Simulation summary

We ran MACE-MPA-0 (machine-learned potential) on rhombohedral InScO3 (R32, no. 155) and found that its elastic stiffness constant C44 is 68.09 GPa, its Poisson's ratio (Voigt–Reuss–Hill average) is 0.313, its longitudinal sound velocity vl (polycrystalline) is 6.789 km/s, its transverse sound velocity vt of the polycrystalline aggregate is 3.544 km/s and its Debye temperature ΘD from the average sound velocity is 506.7 K.
When RhPt (R-3m) (-0.8% biaxial strain in the (0001) plane) is calculated with DFT (PBEsol), the εzz (z normal to the (0001) plane) is 0.686 %.
We ran DFT (LDA) on rhombohedral Ga4InAs2Sb3 (R3m, no. 160) (remark: doubtful: it includes the strain energy of another functional's geometry) and found that its E_form is -0.16 eV per atom.
When tetragonal Al12MoWTi2 (I4/mmm, no. 139) (pressurized to 9 GPa) is calculated with PET-MAD-S 1.6 (machine-learned potential), the average volume per atom is 14.1 Å³/atom.
When trigonal Zn3MgS4 (P3m1, no. 156) ((0001)-plane biaxial strain: -0.75%) is calculated with DFT (PBEsol), the average volume per atom is 19.8 Å³/atom.
We ran MACE-MPA-0 (machine-learned potential) on orthorhombic NiFeB2 (Amm2, no. 38) (+1% strain applied along the [010] axis) and found that its average volume per atom is 7.9 Å³/atom.
We ran DFT (PBE) on hexagonal SiGe (P6_3/mmc, no. 194) (remark: doubtful: it includes the strain energy of another functional's geometry) and found that its total energy with respect to the R3 structure is 319.0 meV per atom.
When Sb (Pm-3m) is calculated with SevenNet-0 (machine-learned potential), the K0 is 46 GPa. As measured, Sb (rhombohedral, R-3m) has a bulk modulus of 38.2 GPa.
When rhombohedral Ca2SiCO6 (R32, no. 155) ((0001)-plane biaxial strain: +2.4%) is calculated with DFT (PBE), the εzz (z normal to the (0001) plane) is -2.570 %.
When rutile MgF2 (+1.6% strain applied along the [110] axis) is calculated with vdW-DF-C09, the conduction-band effective mass is 0.52 mₑ.
When monoclinic HfMg4SiO8 (C2/m, no. 12) (-2% strain applied along the [010] axis) is calculated with DFT (PBE), the calculated smallest valence-to-conduction band gap at the same k-point is 3.370 eV.
When Ruddlesden-Popper PbBa2O4 (shear strain of +1.8% between the [001] and [110] directions) is calculated with DFT (PBE) (remark: without LO-TO splitting), the top zone-centre optical mode is 519 cm-1.